Q: What does optB88-vdW//r2SCAN+rVV10 give for the reaction Ru(dmpd)2 → C14H21Ru* + H* (by C-H scission; Ru(dmpd)2 = bis(2,4-dimethylpentadienyl)ruthenium) on native copper oxide modeled as Cu₂O(100) with 5.6 bridging OH nm⁻² (1.43 nm² cell) (remark: not checked against measurements)?
A: The final-state energy with products adsorbed, relative to reactants at infinite separation is 0.31 eV.

Task: estimate the rev-vdW-DF2//r2SCAN+rVV10 result for (cyclopentadienyl)tris(dimethylamido)hafnium adsorbed on a full inhibitor layer of pivalic acid (bound by tBuCOOH → C5H9O2* + ½ H2; 3.8 per nm²) on bare Ru(0001) (1.57 nm² cell) (remark: not checked against measurements).
Answer: energy of molecular adsorption, with negative values meaning bound -0.55 eV

Task: estimate the RPBE//rev-vdW-DF2 result for the reaction CH3N(CH3)CH2CNCH3* → CH3NCCH2* + N(CH3)2* on Si-terminated CoSi2(111) (remark: not checked against measurements).
Answer: reaction energy at infinite separation of the adsorbed species -0.55 eV

Task: estimate the r2SCAN on r2SCAN+rVV10 geometries result for a surface Ir atom (bonded to 9 Ir, and to C and B of the adsorbate; 0.2 Å above the adsorbate-free surface's top heavy atom) beside reacted BMe3 (split into C2H6B (on Ir) and CH3 (on Ir)) on bare Ir(111) slab (coverage 0.98 per nm²) (remark: other products may be lower).
Answer: atoms-in-molecules (AIM) charge on Ir in the ground state -0.02 e and Bader charge of Ir with the core hole (hole charge included) -0.18 e

Task: estimate the r2SCAN result for an H atom (neighbours Zn at 1.63 Å (which has 2 O), Zn at 1.65 Å (4 O); nearest O at 2.68 and 2.74 Å) at an O vacancy holding two H (charge 0; as two H on metals; the missing O was bonded to 1 Ga and 2 Zn; nearest metals Zn at 1.5 Å, Zn at 2.7 Å, Zn at 2.8 Å, Zn at 3.5 Å and Ga at 3.5 Å) in a-InGaZnO₄ (remark: such values missed their lab check, which had only other elements; a learned potential made the glass; the structure isn't a minimum in HSE06; includes a lasting rearrangement of the glass).
Answer: nuclear quadrupole coupling constant C_Q of ²H 0.102 MHz and quadrupolar asymmetry parameter η_Q 0.02

Q: What does HSE06 give for Zn substituting for B in zinc-blende boron phosphide [F4̄3m] (Δμi = 0 for all elements, relative to the elemental phases) (remark: not checked against measurements)?
A: The midgap formation energy is 2.94 eV, the lowest-formation-energy charge state at midgap is -1 e, the formation energy in the 0 charge state with the Fermi level at the valence band maximum is 3.45 eV and the formation energy in the -1 charge state with the Fermi level at the valence band maximum is 3.92 eV.

Task: estimate the HSE06 on r2SCAN geometries result for Si₃Ge (space group P-4m2) in which Bi replaces 6.25% of the Ge atoms (7.5×10²⁰ cm⁻³) (ordered alloy, periodic array of neutral dopants, at the undoped r2SCAN lattice, no spin-orbit coupling) (remark: this method missed its lab check).
Answer: theoretical band gap change of the undoped host at the same electron concentration in a jellium background -0.038 eV

Q: What does rev-vdW-DF2 give for gaseous Fe(C6H5O)(C5H5) (C6H5O has SMILES [O-]C=C1C=CC=C1) (from the crystal with space group P212121, 4 formula units per primitive cell)?
A: The dipole moment is 4.07 D, the lowest vibrational frequency in the harmonic approximation is 38 cm⁻¹ and the average iron–carbon bond length is 2.036 Å.

Task: estimate the ωB97M(2) with measured sublimation enthalpies and rev-vdW-DF2's formation energy of the solid result for the reaction Ti(C6H6)2(g) + 3/2 [Al(N(CH3)2)3]2(g) → Al3Ti(s) + 2 C6H6(g) + 9 CH3NCH2(g) + 9/2 H2(g) (remark: the same calculation in ωB97M-V missed its lab check).
Answer: enthalpy of reaction at 298 K 14.11 eV

Task: estimate the rev-vdW-DF2 result for the band of the Mo-O stretch of O bonded to Mo (mixed with the twist of NH2 bonded to Al and Mo; bend of NH bonded to three Al; the lower in wavenumber of 2 such; one mode per cell) at the reacting site after the step N-H* + MoO2Cl2 → N-MoO2Cl* + HCl on AlN(10-10) surface with each top-layer Al capped by one NH₂ and each top-layer N by one H (0.9 nm² cell) (remark: the product may have lower forms).
Answer: ω_harm 883 cm⁻¹

Task: estimate the transition-state theory on rev-vdW-DF2//r2SCAN+rVV10 result for the reaction [C4H4N]* + MoO2Cl2 → Cl* + [C4H4N]MoO2Cl* at a full inhibitor layer of pyrrole (bound by pyrrole → C4H4N* + ½ H2; 4.6 per nm²) on Mo(110) (clean surface) (1.54 nm² cell, gas at 10 Pa) (remark: not checked against measurements; from a constrained structure, not a true saddle; the adsorbed precursor is ionized, so this holds only at about one per cell; the product can fall back, so it assumes a further step that takes 1 s; with estimated vibrations).
Answer: log10 of the net rate per site in s⁻¹ at 250 °C, ignoring competing reactions -11.8, log10 of the net rate per site in s⁻¹ at 400 °C, ignoring competing reactions -12.4 and log10 of the net rate per site in s⁻¹ at 550 °C, ignoring competing reactions -12.7

Q: What does r2SCAN + T-matrix and Boltzmann transport give for the H_As defect in zinc-blende AlAs (neutral, H relaxed off the site, like an interstitial beside a vacancy, 1e20 defects/cm³) (remark: this method missed its lab check)?
A: The ⟨τ_ph-def⁻¹⟩ at 0.5 THz (mass difference only) is 0.015 ns⁻¹, the ⟨τ_ph-def⁻¹⟩ at 1 THz (mass difference only) is 0.23 ns⁻¹, the ⟨τ_ph-def⁻¹⟩ at 1.5 THz (mass difference only) is 1.2 ns⁻¹, the ⟨τ_ph-def⁻¹⟩ at 2 THz (mass difference only) is 3.7 ns⁻¹, the ⟨τ_ph-def⁻¹⟩ at 3 THz (mass difference only) is 23 ns⁻¹ and the ⟨τ_ph-def⁻¹⟩ at 4 THz (mass difference only) is 70 ns⁻¹.

Task: estimate the B2GP-PLYP-D3(BJ)//ωB97X-D3(BJ) result for cleavage of the Ca(OH)–OH bond in gas-phase Ca(OH)₂ (remark: not checked against measurements).
Answer: BDE(0 K) 4.58 eV

Q: What does LAK on r2SCAN geometries give for an In atom (neighbours O at 2.02, 2.07, 2.10 and 2.10 Å; nearest metal Ga at 3.13 Å; 2.7 Å from the defect) at an O vacancy (charge +2; the missing O was bonded to 3 In; nearest metals In at 2.6 Å, In at 2.6 Å, In at 2.7 Å, In at 3.1 Å and In at 3.5 Å) in amorphous In-Ga-Zn oxide (In:Ga:Zn = 3:1:1) (remark: such values missed their lab check, which had only other elements; a learned potential made the glass)?
A: The ¹¹⁵In nuclear quadrupole coupling constant (C_Q) is 634 MHz and the quadrupolar asymmetry parameter η_Q is 0.32.

Q: What does PBEsol give for a coherent rutile TiO₂/HfO₂ multilayer with periodic (100) stacking (5 and 1 cation planes in turn, stress-free, space group P2, the ideal rutile cell's axes, single domain at 0 K and fixed strain) (remark: the same calculation in r2SCAN+rVV10 missed its lab check; the rutile cell can't hold a distortion that may lower it; functionals disagree on whether it's polar; the cell is polar, so this may be a frozen ferroelectric's response; undoped rutile TiO2 comes out much too soft)?
A: The smallest eigenvalue of the static dielectric tensor is 88.8, the middle eigenvalue of ε_static is 111 and the largest principal static dielectric constant is 129.

Q: What does B2GP-PLYP-D3(BJ)//ωB97X-D3(BJ) give for the DEA reaction of an isolated Ir(O₂CH) molecule yielding Ir⁻ and neutral O₂CH (remark: not checked against measurements; a ground state's spin is unsure)?
A: The thermodynamic threshold (T = 0 K) is 1.77 eV.

Q: What does r2SCAN (VASP) give for Ca on Au's site at the intrinsic stacking fault on (111) in cubic Au [Fm-3m, #225]?
A: The Bader charge of Ca at the site nearest the fault plane is 1.4 e, the d_min(Ca–Au) at the site closest to the fault plane is 2.957 Å, the Ca off-site displacement (site nearest the fault plane) is 0.02 Å, the Bader charge of Ca far from the fault is 1.4 e, the minimum Ca–Au distance far from the fault plane is 2.953 Å and the Ca off-site displacement (far from the fault plane) is 0.00 Å.

Task: estimate the r2SCAN+rVV10 result for the band of the bend of SiH bonded to three Si (4 modes per cell) at the reacting site before the step SiH3* → SiH* + H2(g) (at two bonded surface atoms (Si-SiH3 and Si-H)) on otherwise H-terminated Si(110) (1.3 nm² cell) (remark: not checked against measurements; this method's intensities are noisy on Si and Ge, and weak ones by twofold or more).
Answer: surface-normal component of the infrared intensity per cell 1.9 km/mol

Task: estimate the r2SCAN+rVV10 result for Y-substituted polar orthorhombic HfO₂ with Y on 6.25% of cation sites and 1.56% of the O sites vacant to compensate it ((111) film at -3% biaxial strain, one quasi-random Hf30Y2O63 cell) (remark: not checked against measurements).
Answer: average clamped static dielectric constant 20.2, κ along the surface normal of the film (static, fixed strain) 21.6, average high-frequency dielectric constant ε_∞ 4.69, static k value along the long a-axis at fixed strain 17.6, low-frequency dielectric constant along [010], clamped cell 20.9 and clamped static relative permittivity along the polar axis c 22.2

Task: estimate the HSE06 ΔSCF result for an O atom (bonded to 2 Si at 1.62 to 1.64 Å with an angle of 177°; 2.6 Å from the defect's centre; 0.2 Å into the Si from the Si/SiO2 interface at the channel's lower face) at an O vacancy (charge 0; 0.9 Å into the amorphous SiO2 from the Si/SiO2 interface at the channel's lower face) in a stack of Si(001)/SiO₂/HfO₂ stack (remark: atoms' shifts narrowly missed their lab check; one small model of the interface; includes this model's interface dipole).
Answer: E_B(O 1s) − mean E_B(O 1s, interior of defect-free a-SiO₂ on the upper channel face) -1.32 eV

Q: What does transition-state theory on r2SCAN+rVV10 give for a single Ag adatom on a monolayer of Ag adopting the in-plane lattice of W(110) (remark: not checked against measurements; the clean slab's structure differs between functionals; the added element's arrangement is assumed)?
A: The single-path hopping rate in the most favourable direction at 25 °C is 1.5e+08 s⁻¹, the single-path hopping rate in the most favourable direction at 100 °C is 9.7e+08 s⁻¹, the single-path hopping rate in the most favourable direction at 250 °C is 7.9e+09 s⁻¹ and the single-path hopping rate in the most favourable direction at 400 °C is 2.5e+10 s⁻¹.

Q: What does r2SCAN with half a core hole give for an O atom (neighbours Ga at 1.84 Å (which has 4 O), Zn at 1.91 Å (4 O), In at 2.12 Å (5 O)) in amorphous In-Ga-Zn-O (In:Ga:Zn = 1:1:2) (defect-free, quenched sample 3, 1 eV broadening, energy scale calibrated to ZnO's measured peak) (remark: such values missed their lab check; a learned potential made the glass)?
A: The photon energy at which the O K-edge absorption cross section first reaches 0.25 Mb is 532.06 eV, the center of mass of the O K-edge XAS spectrum between 528 and 548 eV is 538.99 eV, the photon energy of the 1st of 2 absorption maxima at the oxygen K edge is 533.7 eV and the O K-edge XAS peak position (peak 2 of 2) is 538.6 eV.

Q: What does r2SCAN give for an H atom (of a hydroxyl; nearest O at 1.003 and 1.62 Å; its O has Zn at 2.13 Å (which has 5 O), In at 2.20 Å (6 O), In at 2.28 Å (5 O)) at interstitial H (charge +1; as a hydroxyl; nearest metals Zn at 2.4 Å, In at 2.6 Å, Ga at 2.6 Å, In at 2.7 Å and In at 2.8 Å) in amorphous In-Ga-Zn-O (In:Ga:Zn = 10:1:1) (remark: such values missed their lab check, which had only other elements; a learned potential made the glass)?
A: The nuclear quadrupole coupling constant C_Q of ²H is 0.184 MHz and the quadrupolar asymmetry parameter η_Q is 0.04.

Task: estimate the r2SCAN-D4//ωB97X-D3(BJ) result for the O⁻ + CrOF₂⁺ ion-pair channel of gas-phase CrO₂F₂ under electron impact (remark: not checked against measurements; the double hybrid and the other functionals disagree).
Answer: thermodynamic threshold (T = 0 K) 14.03 eV

Q: What does ωB97M-V/C-PCM//B3LYP-D4 give for the aqueous cleavage of the Si-N bond of SiH(OH)2-NHSiH3 (a cluster model of silicon nitride) by OH⁻ (3 further explicit waters, etchant at 1 mol/L, associative path) (remark: this method missed its lab check; the change with temperature is unreliable; ωB97M-V's Si-N barriers are far below those from measured etch rates)?
A: The log10 of the Eyring rate constant per bond (s⁻¹) at 80 °C and 1 M etchant is 5.2.

Q: What does PBEsol on rescaled r2SCAN geometries give for Br trapped at a vacancy in cubic Rh [Fm-3m, #225] (remark: not checked against measurements; the small cell strains the interstitial, raising its energy)?
A: The log₁₀(N_vac/N_host) for a trapped Br fraction of 0.5 at T = 100 °C is -89.3, the log₁₀(N_vac/N_host) for a trapped Br fraction of 0.5 at T = 400 °C is -50.3 and the log₁₀(N_vac/N_host) for a trapped Br fraction of 0.5 at T = 800 °C is -32.2.

Task: estimate the r2SCAN-D4//ωB97X-D3(BJ) result for the gas-phase dissociative electron attachment e⁻ + Zr(OEt)4 → Zr(OEt)3 + OEt⁻ (remark: not checked against measurements).
Answer: thermodynamic threshold (T = 0 K) 3.09 eV

Task: estimate the ωB97M-V//PBE0-D3(BJ) result for the gas-phase reaction Zn(SiMe3)Cl → ZnCl + SiMe3.
Answer: reaction enthalpy for bond cleavage at 298 K 307.6 kJ/mol, Gibbs free energy of reaction at 298 K and 1 bar 259 kJ/mol, Gibbs free energy of reaction at 500 K and 1 bar 224 kJ/mol and Gibbs free energy of reaction at 700 K and 1 bar 190 kJ/mol

Task: estimate the LDA result for perovskite SrTiO3 with 3 Ba for Sr in 4 formula units (lowest arrangement found, (111) film at 0% biaxial strain, space group Pm, pseudocubic axes a ≤ b ≤ c, single domain at 0 K and fixed strain) (remark: the same calculation in r2SCAN+rVV10 missed its lab check; for one orientation of the dopants; the cell is polar, so this may be a frozen ferroelectric's response; omits the quantum motion that keeps real SrTiO3 non-polar).
Answer: smallest eigenvalue of the static dielectric tensor 77.0, middle eigenvalue of ε_static 148 and largest principal static dielectric constant 184

Q: What does HSE06 give for the Cr_Hf defect in monoclinic HfO₂ (net spin 2 μB at charge +2 and 1 μB at charge +1) (remark: the same atoms are lower as another defect; such values missed their lab check)?
A: The effective mode energy in charge state +2, one-dimensional +2/+1 configuration coordinate is 24 meV, the ΔE_rel at q = +1, initial geometry q = +2 is 1.15 eV, the mean number of phonons emitted (Huang–Rhys factor) on relaxing in charge state +1 from the charge +2 geometry is 37, the effective mode energy in charge state +1, one-dimensional +2/+1 configuration coordinate is 26 meV and the free-to-bound emission linewidth at 0 K (electron capture in charge state +2) is 0.45 eV.

Task: estimate the LAK with a full core hole on r2SCAN geometries result for an O atom (neighbours In at 2.07 Å (which has 4 O), In at 2.15 Å (6 O), In at 2.20 Å (6 O); 2.83 Å from the defect) at an O vacancy (charge 0; the missing O was bonded to 2 In and 1 Ga; nearest metals Ga at 1.6 Å, In at 2.0 Å, In at 2.2 Å, Ga at 3.0 Å and In at 3.5 Å) in a-In-Ga-O (cation ratio In:Ga = 3:1) (1 eV broadening, energy scale calibrated to ZnO's measured peak) (remark: such values missed their lab check; a learned potential made the glass).
Answer: photon energy at which the O K-edge absorption cross section first reaches 0.25 Mb 531.01 eV, center of mass of the O K-edge XAS spectrum between 528 and 548 eV 538.11 eV, photon energy of the 1st of 3 absorption maxima at the oxygen K edge 532.8 eV, O K-edge XAS peak position (peak 2 of 3) 539.6 eV and position of the 3rd of 3 oxygen K-edge X-ray absorption peaks 543.8 eV

Task: estimate the PBE0-D3(BJ)//ωB97X-D3(BJ) result for gaseous HfOF2 (name: difluorooxohafnium) (remark: not checked against measurements).
Answer: vertical ionization potential 10.90 eV, adiabatic ionization energy 10.12 eV, EA (vertical) 1.93 eV, electron affinity (adiabatic) 1.96 eV and vertical detachment energy of the anion 2.12 eV